Computed values

InBa₃As₃ in Pnma, #62; r2SCAN+rVV10; shear modulus of elasticity 20 GPa; E-modulus 50 GPa
ZrRu4Ga3 in R-3m; r2SCAN; shear modulus of elasticity 92 GPa; E-modulus 241 GPa
Fe₂YSiC in Cmcm, #63; r2SCAN+rVV10; shear modulus of elasticity 84 GPa; E-modulus 211 GPa
Pt₃La₂Si in Pmm2, #25; r2SCAN; shear modulus of elasticity 25 GPa; E-modulus 70 GPa